Relaxed structures from a DFT study of these cases:
- (1-ethyl-1,4-cyclohexadiene)(ethylbenzene)ruthenium adsorbed on amorphous SiO2 with 4.1 F per nm²
- the reaction Ru(PhEt)(Et-chd) → Ru(PhEt)* + Et-chd (Ru(PhEt)(Et-chd) = (1-ethyl-1,4-cyclohexadiene)(ethylbenzene)ruthenium) on amorphous SiO2 with 4.1 F per nm²

They can include metastable forms and reference structures, such as a clean host or a free molecule. Learned potentials proposed many of the starting structures, and made any amorphous part.

A slab (C16F6H28O54RuSi29), relaxed in r2SCAN+rVV10 with the first 34 atoms held:
134
Lattice="12.0481 0 0 -0.1842 12.0409 0 0 0 32.5" pbc="T T F"
H 6.495 8.504 6
H 1.397 2.37 6.221
H 5.891 4.253 6.189
H 11.44 11.547 6.236
O 0.269 11.59 6.618
O 0.771 2.226 6.933
O 8.161 3.645 7.092
H 10.634 4.226 7.212
Si 6.606 3.958 7.436
Si 6.571 8.685 7.449
Si 0.771 0.764 7.654
O 7.192 10.182 7.744
H 2.94 4.14 7.884
Si 9.444 3.98 8.027
O 5.941 2.668 8.148
O 7.549 7.546 8.092
O 5.076 8.57 8.086
O 2.237 0.405 8.21
O 6.488 5.182 8.481
O 9.145 0.083 8.704
O 11.695 0.874 8.784
O 9.067 5.368 8.81
O 3.884 10.753 8.875
O 9.703 2.679 8.951
Si 7.654 6.183 8.968
Si 7.948 10.878 9
Si 3.326 0.06 9.346
Si 10.2 1.178 9.301
Si 4.285 9.267 9.312
O 8.806 9.659 9.647
O 2.968 8.441 9.835
O 6.863 11.426 10.101
O 5.329 9.28 10.562
O 2.308 11.819 10.685
Si 3.017 4.299 9.328
O 3.024 5.894 9.463
O 4.471 1.163 9.659
Si 5.36 2.514 9.663
O 4.383 3.745 9.991
O 1.802 3.597 10.14
O 7.302 6.459 10.517
Si 2.848 7.023 10.574
O 6.536 2.618 10.788
O 10.351 1.103 10.902
Si 9.183 9.477 11.222
O 1.401 6.784 11.271
O 11.733 3.295 11.542
O 10.66 10.023 11.497
O 4.123 7.039 11.591
Si 1.303 3.321 11.658
O 9.002 7.96 11.737
Si 7.104 11.493 11.709
O 9.045 3.184 11.758
Si 10.462 2.375 11.909
Si 4.965 8.402 11.924
Si 7.615 2.439 11.98
Si 7.655 7.084 11.955
Si 2.003 0.292 12.133
O 7.965 0.865 12.054
O 8.145 10.344 12.099
O 1.95 1.925 12.201
O 0.324 11.805 12.355
O 6.4 7.955 12.525
O 1.717 4.58 12.626
Si 1.186 6.121 12.743
O 5.854 11.358 12.736
Si 11.411 10.603 12.804
O 3.994 9.272 12.873
O 7.963 5.923 13.029
O 0.213 9.342 13.343
O 2.76 11.636 13.255
O 10.736 1.84 13.397
O 11.724 6.088 13.356
O 7.103 2.797 13.479
H 4.084 5.11 13.75
O 1.93 7.208 13.705
O 10.364 11.262 13.872
H 4.375 2.663 14.037
Si 3.354 10.293 13.959
Si 1.137 8.482 14.364
Si 5.907 11.363 14.379
Si 10.288 0.718 14.457
Si 8.556 5.692 14.498
F 9.199 4.255 14.564
H 2.82 3.139 14.695
C 4.335 4.705 14.74
Si 7.392 1.909 14.821
C 3.897 3.25 14.823
H 5.422 4.764 14.816
F 7.116 10.475 14.85
O 8.767 1.063 14.857
Si 11.297 6.497 14.885
O 9.705 6.753 14.881
O 2.25 9.531 14.869
O 4.544 10.744 14.944
O 6.224 0.81 14.955
O 0.069 7.802 15.389
F 7.417 5.791 15.562
H 5.348 7.072 15.629
F 11.18 0.867 15.74
H 4.171 2.819 15.789
F 11.597 5.287 15.842
C 3.748 5.609 15.789
F 7.305 2.872 16.05
C 4.402 6.843 16.106
H 2.049 4.367 16.307
C 2.556 5.309 16.473
C 3.825 7.789 16.996
H 4.325 8.734 17.176
H 6.649 4.637 17.549
C 2.05 6.193 17.467
C 2.65 7.465 17.689
Ru 4.128 5.789 18.021
H 1.167 5.91 18.026
H 2.768 2.694 18.418
H 5.287 2.73 18.366
C 5.989 4.766 18.395
H 2.224 8.154 18.408
H 6.626 6.803 18.828
C 5.384 3.559 19.074
C 5.973 5.985 19.115
C 2.821 3.212 19.383
C 4.014 4.125 19.401
H 1.903 3.802 19.476
H 5.948 3.184 19.946
C 4.012 5.342 20.129
H 3.784 1.561 20.42
H 2.021 1.509 20.483
C 2.886 2.175 20.507
C 5.35 5.952 20.495
H 3.108 5.663 20.638
H 5.214 6.964 20.88
H 5.925 5.383 21.246
H 2.912 2.666 21.483

A slab (C16F6H28O54RuSi29), relaxed in r2SCAN+rVV10 with the first 34 atoms held:
134
Lattice="12.0481 0 0 -0.1842 12.0409 0 0 0 32.5" pbc="T T F"
H 6.495 8.504 6
H 1.397 2.37 6.221
H 5.891 4.253 6.189
H 11.44 11.547 6.236
O 0.269 11.59 6.618
O 0.771 2.226 6.933
O 8.161 3.645 7.092
H 10.634 4.226 7.212
Si 6.606 3.958 7.436
Si 6.571 8.685 7.449
Si 0.771 0.764 7.654
O 7.192 10.182 7.744
H 2.94 4.14 7.884
Si 9.444 3.98 8.027
O 5.941 2.668 8.148
O 7.549 7.546 8.092
O 5.076 8.57 8.086
O 2.237 0.405 8.21
O 6.488 5.182 8.481
O 9.145 0.083 8.704
O 11.695 0.874 8.784
O 9.067 5.368 8.81
O 3.884 10.753 8.875
O 9.703 2.679 8.951
Si 7.654 6.183 8.968
Si 7.948 10.878 9
Si 3.326 0.06 9.346
Si 10.2 1.178 9.301
Si 4.285 9.267 9.312
O 8.806 9.659 9.647
O 2.968 8.441 9.835
O 6.863 11.426 10.101
O 5.329 9.28 10.562
O 2.308 11.819 10.685
Si 3.009 4.3 9.331
O 2.999 5.894 9.477
O 4.47 1.165 9.661
Si 5.358 2.518 9.662
O 4.381 3.751 9.986
O 1.801 3.591 10.145
O 7.3 6.464 10.515
Si 2.842 7.027 10.587
O 6.535 2.627 10.787
O 10.349 1.102 10.902
Si 9.185 9.48 11.222
O 1.403 6.802 11.308
O 10.666 10.017 11.496
O 11.737 3.29 11.552
O 4.126 7.04 11.592
Si 1.308 3.319 11.668
O 9.001 7.964 11.738
Si 7.105 11.496 11.709
O 9.049 3.185 11.761
Si 10.464 2.373 11.911
Si 4.966 8.404 11.923
Si 7.613 2.448 11.98
Si 7.654 7.089 11.952
Si 2.003 0.291 12.132
O 7.956 0.873 12.055
O 8.155 10.355 12.099
O 1.96 1.921 12.198
O 0.321 11.812 12.35
O 6.402 7.962 12.524
O 1.719 4.578 12.631
O 5.855 11.352 12.732
Si 1.186 6.113 12.77
Si 11.42 10.6 12.799
O 3.989 9.27 12.871
O 7.961 5.921 13.018
O 0.242 9.346 13.328
O 2.749 11.629 13.261
O 10.737 1.831 13.398
O 11.72 6.089 13.384
O 7.106 2.812 13.48
O 1.931 7.184 13.75
O 10.377 11.249 13.876
Si 3.356 10.29 13.962
H 3.97 2.171 14.4
Si 1.14 8.482 14.367
Si 5.91 11.372 14.376
Si 10.285 0.706 14.452
Si 8.527 5.703 14.499
F 9.192 4.276 14.582
O 8.762 1.048 14.843
Si 7.398 1.914 14.815
O 6.218 0.827 14.931
Si 11.267 6.525 14.898
O 9.671 6.776 14.88
O 2.268 9.511 14.88
F 7.125 10.497 14.854
O 4.55 10.744 14.937
H 1.589 1.661 15.013
C 3.454 2.76 15.148
O 0.053 7.83 15.392
C 2.111 2.495 15.468
F 7.357 5.785 15.533
H 5.165 4.038 15.589
H 4.184 7.049 15.589
F 11.164 0.864 15.745
C 4.124 3.832 15.81
F 11.557 5.354 15.901
F 7.349 2.872 16.051
C 1.47 3.239 16.485
H 1.903 11.544 16.522
C 3.899 7.127 16.641
H 2.834 7.369 16.685
H 0.463 2.978 16.782
C 3.459 4.659 16.752
C 2.132 4.338 17.112
H 4.448 7.959 17.086
Ru 3.33 2.47 17.382
H 5.251 5.614 17.383
C 4.177 5.818 17.382
H 4.315 11.426 17.38
H 5.944 1.412 17.517
H 0.874 0.233 17.56
C 1.635 11.725 17.569
H 0.682 9.778 17.783
H 1.613 4.929 17.857
C 5.031 1.348 18.096
C 4.315 0.025 18.245
C 2.882 0.527 18.218
H 2.383 9.802 18.256
C 1.454 10.378 18.271
H 3.865 5.912 18.425
C 4.707 2.363 19.029
H 4.399 11.491 19.149
C 2.569 1.534 19.167
H 5.367 3.214 19.169
H 1.164 10.518 19.315
H 1.531 1.742 19.409
C 3.677 2.012 20.083
H 3.363 2.905 20.625
H 4.014 1.271 20.828

A slab (C16F6H28O54RuSi29), relaxed in r2SCAN+rVV10 with the first 34 atoms held:
134
Lattice="12.0481 0 0 -0.1842 12.0409 0 0 0 32.5" pbc="T T F"
H 6.495 8.504 6
H 1.397 2.37 6.221
H 5.891 4.253 6.189
H 11.44 11.547 6.236
O 0.269 11.59 6.618
O 0.771 2.226 6.933
O 8.161 3.645 7.092
H 10.634 4.226 7.212
Si 6.606 3.958 7.436
Si 6.571 8.685 7.449
Si 0.771 0.764 7.654
O 7.192 10.182 7.744
H 2.94 4.14 7.884
Si 9.444 3.98 8.027
O 5.941 2.668 8.148
O 7.549 7.546 8.092
O 5.076 8.57 8.086
O 2.237 0.405 8.21
O 6.488 5.182 8.481
O 9.145 0.083 8.704
O 11.695 0.874 8.784
O 9.067 5.368 8.81
O 3.884 10.753 8.875
O 9.703 2.679 8.951
Si 7.654 6.183 8.968
Si 7.948 10.878 9
Si 3.326 0.06 9.346
Si 10.2 1.178 9.301
Si 4.285 9.267 9.312
O 8.806 9.659 9.647
O 2.968 8.441 9.835
O 6.863 11.426 10.101
O 5.329 9.28 10.562
O 2.308 11.819 10.685
Si 3.014 4.301 9.329
O 3.02 5.896 9.469
O 4.473 1.163 9.661
Si 5.361 2.516 9.664
O 4.38 3.745 9.99
O 1.798 3.603 10.143
O 7.3 6.462 10.516
Si 2.847 7.025 10.581
O 6.537 2.629 10.79
O 10.349 1.101 10.903
Si 9.187 9.477 11.22
O 1.404 6.784 11.288
O 10.671 10.011 11.483
O 11.74 3.282 11.564
O 4.123 7.043 11.595
Si 1.31 3.321 11.665
O 9.003 7.961 11.735
Si 7.108 11.495 11.708
O 9.053 3.183 11.77
Si 10.465 2.364 11.921
Si 4.967 8.406 11.926
Si 7.616 2.448 11.985
Si 7.654 7.088 11.953
Si 2.002 0.292 12.131
O 7.957 0.873 12.05
O 8.158 10.353 12.098
O 1.971 1.926 12.196
O 0.312 11.828 12.332
O 6.405 7.966 12.521
O 1.724 4.576 12.637
O 5.858 11.353 12.734
Si 1.189 6.114 12.758
Si 11.426 10.605 12.78
O 3.998 9.274 12.88
O 7.957 5.924 13.024
O 0.27 9.365 13.303
O 2.742 11.62 13.256
O 10.735 1.821 13.41
O 11.725 6.086 13.372
O 7.111 2.807 13.489
O 1.928 7.201 13.723
O 10.376 11.235 13.858
Si 3.356 10.292 13.968
Si 1.147 8.496 14.353
Si 5.908 11.372 14.375
Si 10.28 0.683 14.453
H 2.911 2.116 14.491
Si 8.524 5.731 14.509
F 9.176 4.297 14.609
O 8.75 1.015 14.823
Si 7.402 1.903 14.818
H 3.924 6.018 14.806
O 6.206 0.828 14.94
Si 11.27 6.543 14.879
O 9.681 6.799 14.859
O 2.274 9.511 14.893
F 7.119 10.496 14.858
O 4.544 10.759 14.945
H 0.756 3.291 15.016
O 0.048 7.852 15.367
C 2.549 2.178 15.509
H 5.364 4.144 15.543
F 7.38 5.862 15.559
F 11.129 0.809 15.765
C 1.352 2.846 15.804
F 11.568 5.376 15.888
C 4.153 6.016 15.873
F 7.374 2.83 16.076
H 4.765 6.913 16.087
C 4.793 4.706 16.272
H 1.943 6.277 16.318
H 4.286 1.184 16.352
C 3.333 1.647 16.572
C 2.887 5.898 16.695
Ru 3.02 3.77 17.025
C 0.955 2.993 17.16
H 0.061 3.554 17.396
C 4.95 4.464 17.659
C 2.875 1.672 17.922
H 5.652 3.715 18.01
H 3.426 11.056 18.019
C 3.02 5.655 18.088
C 1.68 2.354 18.204
C 4.447 5.539 18.597
H 0.948 5.86 18.552
H 5.024 6.481 18.577
H 1.973 8.15 18.674
H 4.727 1.125 18.813
C 3.659 0.962 18.985
C 1.916 6.01 19.042
C 3.178 11.5 18.985
H 1.331 2.43 19.227
H 2.12 11.313 19.174
C 2.032 7.461 19.52
H 4.444 5.178 19.629
H 3.757 10.985 19.753
H 1.942 5.338 19.907
H 3.424 1.393 19.962
H 2.989 7.632 20.019
H 1.237 7.715 20.223

A slab (C16F6H28O54RuSi29), relaxed in r2SCAN+rVV10 with the first 34 atoms held:
134
Lattice="12.0481 0 0 -0.1842 12.0409 0 0 0 32.5" pbc="T T F"
H 6.495 8.504 6
H 1.397 2.37 6.221
H 5.891 4.253 6.189
H 11.44 11.547 6.236
O 0.269 11.59 6.618
O 0.771 2.226 6.933
O 8.161 3.645 7.092
H 10.634 4.226 7.212
Si 6.606 3.958 7.436
Si 6.571 8.685 7.449
Si 0.771 0.764 7.654
O 7.192 10.182 7.744
H 2.94 4.14 7.884
Si 9.444 3.98 8.027
O 5.941 2.668 8.148
O 7.549 7.546 8.092
O 5.076 8.57 8.086
O 2.237 0.405 8.21
O 6.488 5.182 8.481
O 9.145 0.083 8.704
O 11.695 0.874 8.784
O 9.067 5.368 8.81
O 3.884 10.753 8.875
O 9.703 2.679 8.951
Si 7.654 6.183 8.968
Si 7.948 10.878 9
Si 3.326 0.06 9.346
Si 10.2 1.178 9.301
Si 4.285 9.267 9.312
O 8.806 9.659 9.647
O 2.968 8.441 9.835
O 6.863 11.426 10.101
O 5.329 9.28 10.562
O 2.308 11.819 10.685
Si 3.017 4.298 9.33
O 3.024 5.894 9.464
O 4.472 1.163 9.661
Si 5.361 2.515 9.661
O 4.386 3.746 9.99
O 1.81 3.592 10.15
O 7.294 6.463 10.514
Si 2.85 7.022 10.576
O 6.546 2.626 10.776
O 10.356 1.102 10.902
Si 9.18 9.475 11.223
O 1.408 6.776 11.28
O 10.665 10.002 11.498
O 11.748 3.284 11.561
O 4.125 7.042 11.592
Si 1.319 3.316 11.672
O 8.995 7.958 11.738
Si 7.107 11.5 11.709
O 9.061 3.187 11.756
Si 10.472 2.369 11.915
Si 4.965 8.405 11.924
O 7.971 0.874 12.039
Si 7.625 2.448 11.966
Si 7.646 7.085 11.953
Si 2 0.289 12.133
O 8.148 10.351 12.099
O 1.967 1.92 12.216
O 0.313 11.813 12.336
O 6.4 7.965 12.526
O 1.736 4.572 12.638
O 5.858 11.381 12.741
Si 1.203 6.109 12.753
Si 11.421 10.598 12.794
O 4.004 9.277 12.882
O 7.936 5.916 13.021
O 0.253 9.357 13.335
O 2.735 11.618 13.264
O 10.735 1.826 13.404
O 11.736 6.083 13.36
O 7.107 2.812 13.462
O 1.942 7.202 13.71
O 10.371 11.242 13.866
Si 3.357 10.29 13.969
Si 10.271 0.694 14.447
Si 1.152 8.478 14.36
Si 5.897 11.406 14.385
Si 8.544 5.713 14.488
F 9.22 4.29 14.551
H 5.318 4.507 14.65
O 8.74 1.026 14.814
Si 7.397 1.924 14.803
O 9.684 6.805 14.826
Si 11.272 6.523 14.866
O 2.279 9.501 14.894
F 7.111 10.533 14.87
O 4.539 10.772 14.946
O 6.191 0.863 14.95
H 3.626 2.764 15.258
C 4.467 4.769 15.266
O 0.072 7.809 15.381
H 5.058 6.833 15.542
C 3.488 3.787 15.595
F 7.418 5.799 15.565
C 4.305 6.081 15.745
F 11.129 0.836 15.755
H 0.599 3.008 15.784
F 11.505 5.328 15.857
F 7.398 2.897 16.022
C 2.327 4.102 16.35
H 1.833 2.059 16.581
C 1.313 3.022 16.617
C 3.21 6.388 16.586
C 2.212 5.41 16.88
H 3.129 7.378 17.019
Ru 4.195 4.648 17.514
H 1.371 5.677 17.504
H 5.736 2.295 17.715
C 0.555 3.145 17.931
H 11.952 4.018 17.942
H 11.976 2.267 18.088
H 7.359 4.128 18.197
C 5.463 3.122 18.359
H 6.198 6.288 18.611
H 1.251 3.23 18.768
H 3.523 2.296 18.897
C 6.522 4.065 18.891
C 5.719 5.348 18.869
C 4.214 3.124 19.028
H 4.117 7.45 19.322
C 4.469 5.356 19.541
H 6.925 3.792 19.881
H 2.733 6.544 19.923
C 3.823 6.635 19.991
C 4.071 4.053 20.211
H 3.029 4.108 20.537
H 4.679 3.78 21.092
C 4.211 6.987 21.429
H 5.292 7.114 21.517
H 3.731 7.911 21.755
H 3.913 6.195 22.12

A slab (C16F6H28O54RuSi29), relaxed in r2SCAN+rVV10 with the first 34 atoms held:
134
Lattice="12.0481 0 0 -0.1842 12.0409 0 0 0 32.5" pbc="T T F"
H 6.495 8.504 6
H 1.397 2.37 6.221
H 5.891 4.253 6.189
H 11.44 11.547 6.236
O 0.269 11.59 6.618
O 0.771 2.226 6.933
O 8.161 3.645 7.092
H 10.634 4.226 7.212
Si 6.606 3.958 7.436
Si 6.571 8.685 7.449
Si 0.771 0.764 7.654
O 7.192 10.182 7.744
H 2.94 4.14 7.884
Si 9.444 3.98 8.027
O 5.941 2.668 8.148
O 7.549 7.546 8.092
O 5.076 8.57 8.086
O 2.237 0.405 8.21
O 6.488 5.182 8.481
O 9.145 0.083 8.704
O 11.695 0.874 8.784
O 9.067 5.368 8.81
O 3.884 10.753 8.875
O 9.703 2.679 8.951
Si 7.654 6.183 8.968
Si 7.948 10.878 9
Si 3.326 0.06 9.346
Si 10.2 1.178 9.301
Si 4.285 9.267 9.312
O 8.806 9.659 9.647
O 2.968 8.441 9.835
O 6.863 11.426 10.101
O 5.329 9.28 10.562
O 2.308 11.819 10.685
Si 3.014 4.3 9.329
O 3.016 5.895 9.468
O 4.471 1.163 9.66
Si 5.359 2.515 9.662
O 4.382 3.747 9.989
O 1.802 3.594 10.141
O 7.297 6.463 10.514
Si 2.848 7.023 10.58
O 6.539 2.623 10.783
O 10.354 1.105 10.902
Si 9.183 9.477 11.222
O 1.41 6.78 11.294
O 10.663 10.014 11.501
O 11.738 3.295 11.553
O 4.128 7.04 11.59
Si 1.308 3.32 11.662
O 9 7.96 11.735
Si 7.105 11.497 11.709
O 9.051 3.186 11.76
Si 10.466 2.375 11.912
Si 4.967 8.403 11.924
Si 7.617 2.445 11.976
Si 7.652 7.086 11.952
Si 2.001 0.289 12.133
O 7.964 0.871 12.05
O 8.149 10.35 12.099
O 1.954 1.921 12.201
O 0.321 11.806 12.35
O 6.403 7.962 12.525
O 1.739 4.569 12.633
O 5.857 11.365 12.738
Si 1.208 6.108 12.766
Si 11.417 10.598 12.804
O 3.999 9.273 12.877
O 7.952 5.917 13.018
O 0.236 9.345 13.339
O 2.753 11.628 13.256
O 10.738 1.834 13.399
O 11.748 6.066 13.385
O 7.102 2.807 13.474
O 1.945 7.201 13.725
O 10.371 11.253 13.875
Si 3.357 10.292 13.962
H 3.039 2.905 14.305
Si 1.149 8.479 14.367
Si 5.906 11.38 14.381
Si 10.284 0.71 14.455
Si 8.556 5.705 14.485
F 9.216 4.275 14.555
O 8.76 1.056 14.844
Si 7.396 1.92 14.814
O 9.696 6.787 14.84
Si 11.285 6.513 14.891
O 2.265 9.523 14.884
F 7.118 10.5 14.857
O 4.544 10.757 14.945
O 6.214 0.832 14.951
H 5.27 4.777 15.031
H 4.391 2.586 15.364
C 3.349 2.915 15.356
O 0.07 7.814 15.391
C 4.427 5.186 15.576
F 7.424 5.795 15.556
F 11.161 0.86 15.748
H 5.299 7.18 15.729
H 2.681 0.911 15.808
C 3.318 4.336 15.85
F 11.526 5.331 15.896
F 7.327 2.889 16.039
C 4.453 6.552 15.982
H 1.435 2.131 16.051
C 2.503 1.932 16.152
C 2.273 4.846 16.646
C 3.393 7.056 16.751
H 1.439 4.219 16.926
C 2.333 6.189 17.128
H 3.416 8.076 17.115
H 2.759 1.981 17.213
Ru 4.177 5.186 17.769
H 1.546 6.554 17.776
H 5.532 2.728 17.869
H 6.959 4.8 17.864
C 5.321 3.543 18.553
C 6.127 4.708 18.552
H 3.761 2.486 19.605
H 6.536 6.552 19.587
H 1.698 3.939 19.743
C 4.466 3.305 19.777
C 3.721 4.628 19.811
C 6.036 5.6 19.773
C 4.534 5.789 19.809
H 1.872 5.645 20.135
H 4.111 6.743 20.113
C 2.304 4.655 20.31
H 5.028 3.068 20.697
H 6.468 5.17 20.693
C 2.225 4.315 21.8
H 2.634 3.322 21.997
H 1.193 4.328 22.156
H 2.799 5.033 22.39

A slab (C16F6H28O54RuSi29), relaxed in r2SCAN+rVV10 with the first 34 atoms held:
134
Lattice="12.0481 0 0 -0.1842 12.0409 0 0 0 32.5" pbc="T T F"
H 6.495 8.504 6
H 1.397 2.37 6.221
H 5.891 4.253 6.189
H 11.44 11.547 6.236
O 0.269 11.59 6.618
O 0.771 2.226 6.933
O 8.161 3.645 7.092
H 10.634 4.226 7.212
Si 6.606 3.958 7.436
Si 6.571 8.685 7.449
Si 0.771 0.764 7.654
O 7.192 10.182 7.744
H 2.94 4.14 7.884
Si 9.444 3.98 8.027
O 5.941 2.668 8.148
O 7.549 7.546 8.092
O 5.076 8.57 8.086
O 2.237 0.405 8.21
O 6.488 5.182 8.481
O 9.145 0.083 8.704
O 11.695 0.874 8.784
O 9.067 5.368 8.81
O 3.884 10.753 8.875
O 9.703 2.679 8.951
Si 7.654 6.183 8.968
Si 7.948 10.878 9
Si 3.326 0.06 9.346
Si 10.2 1.178 9.301
Si 4.285 9.267 9.312
O 8.806 9.659 9.647
O 2.968 8.441 9.835
O 6.863 11.426 10.101
O 5.329 9.28 10.562
O 2.308 11.819 10.685
Si 3.015 4.301 9.329
O 3.02 5.896 9.466
O 4.472 1.163 9.661
Si 5.36 2.515 9.661
O 4.381 3.746 9.99
O 1.801 3.599 10.142
O 7.298 6.464 10.514
Si 2.85 7.023 10.58
O 6.541 2.625 10.78
O 10.357 1.106 10.902
Si 9.183 9.479 11.223
O 1.413 6.777 11.294
O 10.663 10.019 11.499
O 11.743 3.295 11.56
O 4.129 7.041 11.59
Si 1.313 3.321 11.665
O 9.001 7.961 11.736
Si 7.106 11.499 11.709
O 9.054 3.187 11.757
Si 10.469 2.375 11.913
Si 4.968 8.403 11.925
O 7.966 0.874 12.047
Si 7.62 2.448 11.972
Si 7.652 7.088 11.952
Si 2.004 0.292 12.132
O 8.148 10.351 12.099
O 1.963 1.923 12.199
O 0.323 11.811 12.354
O 6.405 7.964 12.525
O 1.747 4.57 12.636
O 5.858 11.371 12.739
Si 1.215 6.109 12.769
Si 11.418 10.602 12.803
O 4.003 9.273 12.88
O 7.948 5.917 13.018
O 0.237 9.348 13.334
O 2.76 11.629 13.251
O 10.737 1.834 13.402
O 11.756 6.062 13.391
O 7.104 2.814 13.469
O 1.949 7.208 13.722
O 10.37 11.254 13.874
Si 3.361 10.295 13.961
H 3.409 3.073 14.141
Si 1.15 8.485 14.364
Si 5.904 11.391 14.382
Si 10.28 0.709 14.456
F 9.241 4.278 14.535
Si 8.568 5.703 14.477
O 8.753 1.054 14.837
Si 7.394 1.926 14.81
O 9.698 6.798 14.825
O 6.205 0.845 14.949
Si 11.286 6.522 14.891
O 2.263 9.531 14.881
F 7.118 10.516 14.863
O 4.544 10.763 14.947
H 5.31 4.826 14.972
H 2.177 1.197 15.229
H 1.175 2.651 15.211
C 3.317 3.032 15.232
O 0.071 7.822 15.388
C 4.479 5.255 15.52
C 2.093 2.215 15.613
H 4.22 2.529 15.59
F 7.451 5.777 15.564
H 5.413 7.216 15.71
F 11.148 0.856 15.756
C 3.332 4.444 15.759
F 11.51 5.346 15.908
C 4.543 6.614 15.944
F 7.337 2.898 16.033
C 2.297 4.98 16.549
H 1.982 2.147 16.697
C 3.495 7.145 16.711
H 1.437 4.381 16.805
C 2.402 6.309 17.064
H 3.549 8.159 17.087
Ru 4.196 5.237 17.712
H 1.62 6.69 17.708
H 5.522 2.763 17.781
H 6.97 4.817 17.872
C 5.3 3.562 18.481
C 6.12 4.715 18.535
H 3.695 2.498 19.45
H 1.649 3.972 19.583
H 6.522 6.524 19.632
C 4.405 3.3 19.671
C 3.677 4.632 19.722
C 6.005 5.574 19.777
C 4.506 5.783 19.774
H 1.833 5.666 20.022
H 4.085 6.732 20.094
C 2.248 4.666 20.183
H 4.935 3.027 20.6
H 6.404 5.113 20.696
C 2.125 4.29 21.662
H 2.517 3.287 21.844
H 1.084 4.306 21.991
H 2.692 4.985 22.284

A slab (C8F6H16O54RuSi29), relaxed in r2SCAN+rVV10 with the first 34 atoms held:
114
Lattice="12.0481 0 0 -0.1842 12.0409 0 0 0 32.5" pbc="T T F"
H 6.495 8.504 6
H 1.397 2.37 6.221
H 5.891 4.253 6.189
H 11.44 11.547 6.236
O 0.269 11.591 6.618
O 0.771 2.226 6.933
O 8.161 3.645 7.092
H 10.633 4.226 7.212
Si 6.606 3.958 7.436
Si 6.571 8.685 7.449
Si 0.771 0.764 7.654
O 7.192 10.182 7.744
H 2.94 4.14 7.884
Si 9.444 3.98 8.027
O 5.941 2.668 8.148
O 7.549 7.546 8.092
O 5.076 8.57 8.086
O 2.237 0.405 8.21
O 6.488 5.182 8.481
O 9.145 0.083 8.704
O 11.695 0.874 8.784
O 9.067 5.368 8.81
O 3.884 10.753 8.875
O 9.703 2.679 8.951
Si 7.654 6.183 8.968
Si 7.948 10.878 9.001
Si 3.326 0.06 9.347
Si 10.2 1.178 9.301
Si 4.285 9.267 9.312
O 8.806 9.659 9.647
O 2.968 8.441 9.835
O 6.863 11.426 10.101
O 5.329 9.28 10.562
O 2.308 11.819 10.685
Si 3.014 4.299 9.329
O 3.019 5.895 9.464
O 4.473 1.163 9.659
Si 5.358 2.516 9.66
O 4.382 3.748 9.988
O 1.805 3.596 10.148
O 7.311 6.455 10.519
Si 2.851 7.023 10.576
O 6.54 2.631 10.776
O 10.34 1.096 10.903
Si 9.193 9.481 11.221
O 1.406 6.785 11.28
O 11.741 3.278 11.545
O 10.673 10.015 11.504
O 4.13 7.039 11.587
Si 1.311 3.311 11.667
O 9.013 7.965 11.734
Si 7.106 11.495 11.709
O 9.051 3.185 11.751
Si 10.463 2.369 11.909
Si 4.98 8.396 11.925
Si 7.612 2.457 11.972
Si 7.674 7.08 11.955
Si 1.999 0.287 12.133
O 7.936 0.878 12.064
O 8.164 10.36 12.097
O 1.966 1.919 12.208
O 0.306 11.829 12.346
O 6.418 7.95 12.518
O 1.712 4.574 12.636
Si 1.178 6.113 12.745
O 5.863 11.327 12.741
Si 11.414 10.616 12.808
O 4.033 9.244 12.917
O 7.998 5.921 13.024
O 2.727 11.556 13.22
O 11.709 6.097 13.347
O 10.727 1.84 13.401
O 0.237 9.372 13.362
O 7.104 2.846 13.467
O 1.921 7.19 13.72
O 10.36 11.265 13.876
Si 3.342 10.268 13.969
Si 1.133 8.473 14.372
Si 5.919 11.368 14.378
Si 10.266 0.72 14.457
Si 8.539 5.668 14.51
H 3.596 3.895 14.577
F 9.184 4.229 14.578
O 8.736 1.066 14.829
Si 7.392 1.956 14.803
O 6.208 0.856 14.887
Si 11.298 6.478 14.89
O 9.701 6.704 14.932
O 2.279 9.476 14.905
F 7.133 10.513 14.877
O 4.54 10.754 14.951
H 1.712 2.333 15.19
O 0.061 7.794 15.391
F 7.357 5.755 15.527
C 3.919 3.972 15.62
H 5.01 4.061 15.614
H 3.635 6.127 15.729
F 11.122 0.871 15.762
F 11.676 5.274 15.825
C 2.37 1.989 15.982
Ru 4.283 0.705 16.133
F 7.305 2.887 16.053
H 1.41 0.067 16.286
H 2.232 5.181 16.261
C 3.323 5.227 16.263
C 3.524 2.72 16.355
C 2.184 0.745 16.629
H 3.646 5.32 17.302
C 4.288 2.328 17.517
C 2.954 0.357 17.782
H 5.153 2.931 17.776
H 2.557 11.443 18.248
C 3.958 1.2 18.308
H 4.485 0.968 19.224
